Simulation summary

We ran r²SCAN+rVV10 on BiTe$_{2}$Br$_{4}$ (space group P$\bar{1}$, triclinic) and found that its computed band gap is 1.10 eV.
When a random solid solution of Cu$_{2}$GeSe$_{1.467}$S$_{1.533}$ (space group Imm2, orthorhombic) is calculated with hybrid DFT (HSE06), the computed band gap is 0.33 eV.
We ran r²SCAN+rVV10 on 1T-platinum(IV) sulfide (space group P$\bar{3}$m1, trigonal) and found that its computed band gap is 0.78 eV. Experiment gives it a band gap of 0.95 eV.
When a random solid solution of Al$_{0.969}$B$_{0.031}$As (space group F$\bar{4}$3m, cubic) is calculated with hybrid DFT (HSE06), the computed band gap is 2.05 eV.